With DD-PBE0 on HSE06 geometries, we obtain for the Ti–Li complex (Ti_Hf–Li_i) in monoclinic HfO2 (space group P2_1/c) (charge 0, spin 1/2, about C1 symmetry, nucleus: Hf with 7 O at 2.04 to 2.25 Å, 3.37 Å from the atom with the most spin) a ∫(ρ↑ − ρ↓) dV over the atom's Voronoi cell of 0.002 electrons.
With r²SCAN on HSE06 geometries, we obtain for the Mn–P complex (Mn_Ga–P_N) in hexagonal GaN (charge +1, spin 3/2, about Cs symmetry, nucleus: Ga with 4 N at 1.92 to 1.98 Å, 2.89 Å from the atom with the most spin, mean of 2 alike) a ∫(ρ↑ − ρ↓) dV over the atom's Voronoi cell of 0.006 electrons.
Calculations on the La–H complex (La_Zr–H_i) in O4SiZr (space group I4_1/amd) (charge +1, spin 1/2, about C1 symmetry, nucleus: La with 8 O at 2.29 to 2.58 Å, part of the defect, 2.58 Å from the atom with the most spin) with r²SCAN on HSE06 geometries (remark: this charge is never the stable one) yield a ∫(ρ↑ − ρ↓) dV over the atom's Voronoi cell of 0.008 electrons.
Calculations on a Mn-for-Si substitution in zinc blende GeSi (an ordered alloy, charge -2, spin 5/2, about Td symmetry, nucleus: Mn with 4 Ge at 2.46 Å, part of the defect and with the most spin) with PBEsol on HSE06 geometries yield a ∫(ρ↑ − ρ↓) dV over the atom's Voronoi cell of 4.117 electrons.
With DD-PBE0 on HSE06 geometries, we obtain for the Al–Al complex (Al_Si–Al_Si) in 4H-CSi (space group P6_3mc) (4H polytype, charge -1, spin 1/2, on the hexagonal site of Si and the hexagonal site of Si, about Cs symmetry, nucleus: Si with 4 C at 1.83 to 1.90 Å, 1.83 Å from the atom with the most spin, mean of 2 alike) a ∫(ρ↑ − ρ↓) dV over the atom's Voronoi cell of 0.002 electrons.
Calculations on the Al–O complex (Al_C–O_C) in cubic diamond (C) (charge 0, spin 1/2, about Cs symmetry, nucleus: C with 4 C at 1.53 to 1.55 Å, 2.32 Å from the atom with the most spin, mean of 2 alike) with r²SCAN on HSE06 geometries yield a ∫(ρ↑ − ρ↓) dV over the atom's Voronoi cell of 0.042 electrons.
Calculations on O on P's site next to a vacancy of Ga in zinc-blende GaP (space group F-43m) (charge -1, spin 1/2, about C1 symmetry, nucleus: P with 3 Ga at 2.32 to 2.36 Å, 3.44 Å from the atom with the most spin) with hybrid DFT (HSE06) yield a ∫(ρ↑ − ρ↓) dV over the atom's Voronoi cell of 0.267 electrons, a local s-channel spin population (PAW-sphere projection) of 0.024 electrons and a site-projected net spin of p character (PAW sphere) of 0.142 electrons.
With hybrid DFT (HSE06), we obtain for Al on Hf's site next to Ta on Hf's site in HfZrO4 (space group Pc) (polar orthorhombic phase, Hf and Zr in alternate (001) planes, charge +1, spin 1/2, about C1 symmetry, nucleus: Ta with 7 O at 1.92 to 2.28 Å, part of the defect, 4.18 Å from the atom with the most spin) a ∫(ρ↑ − ρ↓) dV over the atom's Voronoi cell of 0.000 electrons.
Calculations on the N–P complex (N_P–P_In) in zinc blende InP (charge +1, spin 1/2, about C3v symmetry, nucleus: P with 4 In at 2.55 to 2.56 Å, 3.71 Å from the atom with the most spin, mean of 3 alike) with DD-PBE0 on HSE06 geometries (remark: this charge is never the stable one) yield a ∫(ρ↑ − ρ↓) dV over the atom's Voronoi cell of 0.026 electrons.
With r²SCAN on HSE06 geometries, we obtain for the Ga–Ta complex (Ga_Zr–Ta_Zr) in baddeleyite (O2Zr) (charge -1, spin 1/2, about C1 symmetry, nucleus: Zr with 7 O at 2.04 to 2.28 Å, 3.42 Å from the atom with the most spin) a ∫(ρ↑ − ρ↓) dV over the atom's Voronoi cell of 0.008 electrons.
With hybrid DFT (HSE06), we obtain for the Al–vacancy complex (Al_Y–V_O) in cubic O3Y2 (charge +1, spin 1/2, on the Y site with 6 O at a mean 2.28 Å, about C1 symmetry, nucleus: Y with 5 O at 2.20 to 2.39 Å, 4.04 Å from the atom with the most spin) a ∫(ρ↑ − ρ↓) dV over the atom's Voronoi cell of 0.194 electrons, a local s-channel spin population (PAW-sphere projection) of 0.013 electrons, a site-projected net spin of p character (PAW sphere) of 0.038 electrons, an atomic d spin population ρd (PAW sphere) of 0.045 electrons and a f-projected spin magnetization within the atom's PAW sphere of 0.003 electrons.
With PBEsol on HSE06 geometries, we obtain for a S-for-O substitution in rutile O2Sn (space group P4_2/mnm) (charge +1, spin 1/2, about C2v symmetry, nucleus: Sn with 5 O at 1.96 to 2.10 Å and 1 S at 2.40 Å, 2.4 Å from the atom with the most spin, mean of 2 alike) (remark: this charge is never the stable one) a ∫(ρ↑ − ρ↓) dV over the atom's Voronoi cell of -0.003 electrons.
With DD-PBE0 on HSE06 geometries, we obtain for Au on Si's site next to interstitial vanadium (V, which isn't a vacancy) in diamond cubic Si (space group Fd-3m) (charge 0, spin 1, about C3v symmetry, nucleus: Si with 4 Si at 2.36 to 2.42 Å and 1 V at 2.74 Å, 2.74 Å from the atom with the most spin, mean of 3 alike) a ∫(ρ↑ − ρ↓) dV over the atom's Voronoi cell of 0.073 electrons.
Calculations on C on O's site next to Y on Al's site in alpha-Al2O3 (space group R-3c) (charge +1, spin 1/2, about C1 symmetry, nucleus: Y with 6 O at 2.06 to 3.06 Å and 1 C at 2.49 Å, part of the defect, 2.49 Å from the atom with the most spin) with DD-PBE0 on HSE06 geometries (remark: a lower, rearranged state exists) yield a ∫(ρ↑ − ρ↓) dV over the atom's Voronoi cell of 0.042 electrons.
With hybrid DFT (HSE06), we obtain for a vanadium-for-La substitution in hexagonal La2O3 (space group P-3m1) (charge +1, spin 1/2, about Cs symmetry, nucleus: La with 7 O at 2.37 to 2.72 Å, 3.97 Å from the atom with the most spin, mean of 2 alike) a ∫(ρ↑ − ρ↓) dV over the atom's Voronoi cell of 0.001 electrons.
Calculations on the B–Zr complex (B_Si–Zr_Si) in alpha-quartz O2Si (charge 0, spin 1/2, about C1 symmetry, nucleus: Si with 4 O at 1.60 to 1.64 Å, 3.01 Å from the atom with the most spin) with DD-PBE0 on HSE06 geometries yield a ∫(ρ↑ − ρ↓) dV over the atom's Voronoi cell of -0.002 electrons.